First-principles data

CuAu-type NiPt was studied in GGA-PBEsol, where its average volume per atom equals 12.8 Å^3/atom.